Computed values

Within TM, NaPtO6I (space group P312) is found to have a ΔE_f of -0.8 eV per atom.

ZrMoWO8 (space group Cm) (ε = +1.5% along [010], all other strain components zero) was studied in evGW0@PBEsol, where its calculated energy band gap equals 4.9 eV.